MgZnSn2P4O16 (C2/m) by MS1 (remark: doubtful: it includes the strain energy of another functional's geometry) → alloy formation enthalpy from the C2/m parent compounds MgSnP₂O₈ and ZnSnP₂O₈ 0.887 meV atom⁻¹